Formula & Theory & Closest atomic contact across the interface [Å] & Interface dipole potential [eV] \\
\hline
ThNi$_{2}$(10-11)/trigonal GeO$_{2}$(10-10) & r²SCAN+rVV10 & 2.07 & -1.59 \\